Computed values

According to HSE06, NiV$_2$O$_{10}$Se$_2$ (space group P$\bar{1}$, triclinic) has a maximum magnitude of the atomic-sphere moment μ(Ni) of 1.72 μB.
According to r²SCAN, NpCdSr$_2$O$_6$ (space group P2$_1$/c, monoclinic) has a modulus of the Np atomic spin moment with SO coupling of 0.95 μB.
According to r²SCAN, Eu7H12Br2 (space group P-6) has an occupation n_5d per Eu atom of 1.3, a centre of gravity of the occupied Eu 5d states with respect to the top of the valence band of -4.22 eV, an occupation n_4f per Eu atom of 6.9, a centre of gravity of the occupied Eu 4f states with respect to the top of the valence band of -0.19 eV, an occupation n_1s per H atom of 1.2 and a centre of gravity of the occupied H 1s states with respect to the top of the valence band of -4.12 eV.
According to r2SCAN+U, TiGeMoO$_6$ (space group P$\bar{3}$1c, trigonal) has a net spin moment of 0.0 Bohr magnetons per atom.
At the r²SCAN level, Zr$_6$GeTe$_2$ (space group P$\bar{6}$2m, hexagonal) shows a wavelength of the reflectance dip of 430 nm and a minimum reflectance of the dip of 41 %.
According to r2SCAN+rVV10 shifted to the HSE06 gap, AsSe$_6$IF$_6$ (space group P2/c, monoclinic) has a calculated onset–gap separation (E$_{onset}$ − E$_{gap}$) of 0.07 eV, a direct absorption onset at α = 10 μm⁻¹ of 2.44 eV, a direct absorption coefficient at 589 nm of 0.00 per μm and an ideal PCE at 0.5 μm absorber thickness (direct transitions only) of 14.5 %.
According to r2SCAN+rVV10, NpTl$_2$Rb$_3$Se$_6$ (space group C2/m, monoclinic) has a J$_s$ of 0.10 T and a spin polarisation at the Fermi level of 10 %.
According to r²SCAN, LaCu3Si2 (space group C2/m) has a colour parameter L* of 76, an a* coordinate in CIELAB color space of 1, a CIELAB b* of 0.00 and a C* value in CIELAB color space of 1.
According to r²SCAN, LiNa$_2$F$_3$ (space group Immm, orthorhombic) has a band gap E$_g$ neglecting spin-orbit coupling (r2SCAN) of 7.76 eV.
According to r2SCAN+rVV10, C8H8FNO2 (space group P21/c) has a principal EFG component V$_{zz}$ at the N site of 3.01 ×10²¹ V/m², an asymmetry parameter of the electric field gradient at N of 0.16, a magnitude of the N quadrupole coupling constant of 1.49 MHz, a position of the highest-frequency peak in the nitrogen NQR spectrum of 1.17 MHz, a principal EFG component V$_{zz}$ at the F site of 27.4 ×10²¹ V/m² and an asymmetry parameter of the electric field gradient at F of 0.17.
At the r2SCAN+rVV10 level, Ba5Sb2OS (space group P4/mmm) shows a principal EFG component V$_{zz}$ at the Sb site of -0.23 ×10²¹ V/m², an asymmetry parameter of the electric field gradient at Sb of 0.00, a magnitude of the Sb quadrupole coupling constant of 3.04 MHz, a position of the highest-frequency peak in the antimony NQR spectrum of 0.913 MHz, a principal EFG component V$_{zz}$ at the O site of 5.55 ×10²¹ V/m² and an asymmetry parameter of the electric field gradient at O of 0.00.
According to r2SCAN+U, PaCo$_3$Na$_4$O$_8$ (space group C2/m, monoclinic) has a valence-band effective DOS at room temperature of 5.3e+19 per cm³, a VB1–VB2 splitting in the spin channel of the VBM of 0.31 eV and a depth of the opposite-spin valence-band top below the VBM of 0.31 eV.
According to r²SCAN, La3RhGe2 (space group Pnma) has a product of resistivity and electron mean free path along the least favourable axis of 225 ×10⁻¹⁶ Ω m².
According to r²SCAN, recoil-free γ-ray resonance absorption by antimony-121 in AgPaSbN (space group P4/nmm, tetragonal) has an isomeric shift of Sb referred to InSb of 0.93 mm/s, a Mössbauer quadrupole coupling of antimony of -5.34 mm/s, a principal EFG component V$_{zz}$ at the Sb site of 12.2 ×10²¹ V/m² and an asymmetry parameter of the electric field gradient at Sb of 0.00.
According to r²SCAN, Ba7H12At2 (space group P-6) has an effective mass of conduction electrons within the a–b plane of 2.3 m0 and an electron effective mass along c of 1.0 m0.
At the r²SCAN level, In$_2$Pt$_4$Pd$_2$B (space group I4/mmm, tetragonal) shows an unscreened free-carrier plasma energy ħω_p of 3.99 eV, a lowest bare plasma energy over all polarisations of 3.62 eV, a position of the lowest plasmon resonance of 21.19 eV, a −Re(ε)/Im(ε) at a wavelength of 633 nm of 0.35, a total solar absorptance of an opaque surface of 40 % and a daylight transmittance of a 10 nm film of 21 %.
According to r²SCAN, nickel monoaluminide (NiAl) (space group C2/m, monoclinic) has an Im ε$_{inter}$ at ħω = 3 eV of 8.7 and an Im ε$_{inter}$ at ħω = 5 eV of 9.8.
According to r2SCAN+rVV10 shifted to the HSE06 gap, YSbBr$_6$ (space group C2, monoclinic) has a refractive index n for 589 nm light polarised normal to (001) of 2.20, an a-axis refractive index at 589 nm of 2.28 and a refractive index at 589 nm for light polarized along b of 2.28.
According to r²SCAN, Fe$_9$W$_2$Sc (space group R$\bar{3}$m, rhombohedral) has a product of resistivity and electron mean free path along the least favourable axis of 18.6 ×10⁻¹⁶ Ω m² and a degree of spin polarization of the current of 30 %.
According to r²SCAN, Na5BrCl4 (space group R-3m) has a ⟨V$_{Bader}$⟩(Na) of 9.2 Å^3, a ⟨V$_{Bader}$⟩(Br) of 40.3 Å^3 and a ⟨V$_{Bader}$⟩(Cl) of 35.6 Å^3.
At the r2SCAN+U+rVV10 level, FeHgCs$_2$Br$_6$ (space group I4/mmm, tetragonal) shows a modulus of the Fe atomic spin moment with SO coupling of 3.59 μB and a net spin magnetic moment including spin–orbit interaction of 4.00 μB per formula unit.
At the r²SCAN level, AgPt$_2$Sr$_5$ (space group I4/mcm, tetragonal) shows a mean net atomic charge of Sr from Bader analysis of 1.19 e, a mean net atomic charge of Pt from Bader analysis of -1.95 e and a mean net atomic charge of Ag from Bader analysis of -2.01 e.
According to r²SCAN, BiZrHf$_2$ (space group P4/mmm, tetragonal) has a reflectance at 450 nm of 53 %, a reflectance at 550 nm of 52 %, a reflectance at 633 nm of 48 % and a reflectance at 650 nm of 49 %.
According to r²SCAN, Pt$_9$NiHf$_2$ (space group P4/mmm, tetragonal) has a modulus of the Ni atomic spin moment with SO coupling of 1.30 μB.
According to r²SCAN, Pt$_5$Fe$_2$ (space group C2/c, monoclinic) has a formation enthalpy of -0.2 eV/atom.
At the r²SCAN level, CuMoZr$_2$ (space group Fm$\bar{3}$m, cubic) shows a shear modulus μ of 54.9 GPa, a Young's modulus E of 146 GPa, a Poisson's ratio of 0.33, a ρ of 7.92 g/cm³, a bulk modulus −V(∂P/∂V) of 143 GPa and a universal elastic anisotropy index of 0.10.
According to r2SCAN+rVV10, Zn$_2$O$_2$F$_4$ (space group Cm, monoclinic) has a formation enthalpy of -1.9 eV/atom.
At the r²SCAN level, Rh$_6$Mg$_5$Y (space group Cmmm, orthorhombic) shows a principal EFG component V$_{zz}$ at the Y site of 0.40 ×10²¹ V/m² and an asymmetry parameter of the electric field gradient at Y of 0.13.
At the r²SCAN level, IrSc$_6$As$_2$ (space group P$\bar{6}$2m, hexagonal) shows a ⟨V$_{Bader}$⟩(Sc) of 13.0 Å^3, a ⟨V$_{Bader}$⟩(Ir) of 39.2 Å^3 and a ⟨V$_{Bader}$⟩(As) of 32.6 Å^3.
According to r2SCAN+U, FeRhSbO6 (space group P-31c) has a total DOS at the Fermi energy calculated with SOC of 0.25 per eV per atom.
According to r²SCAN, Na5WO4N (space group Cmc21) has a bulk-to-shear modulus ratio of 1.68, a longitudinal speed of sound of 5.22 km/s, a shear wave velocity of 3.01 km/s, an average sound velocity of 3.34 km/s, a Θ$_D$ of 417 K and an amorphous limit of the lattice thermal conductivity of 1.1 W/m-K.
At the r²SCAN level, CoFeP (space group P$\bar{6}$2m, hexagonal) shows a principal EFG component V$_{zz}$ at the Fe site of -1.38 ×10²¹ V/m², an asymmetry parameter of the electric field gradient at Fe of 0.05, a principal EFG component V$_{zz}$ at the Co site of 7.38 ×10²¹ V/m², an asymmetry parameter of the electric field gradient at Co of 0.91, a magnitude of the Co quadrupole coupling constant of 75.0 MHz and a position of the highest-frequency peak in the cobalt NQR spectrum of 14.6 MHz.